[r2SCAN+rVV10] InScAsCl (space group R3m, no. 160), at 4 gigapascals (remark: without LO-TO splitting): top zone-centre optical mode = 393 1/cm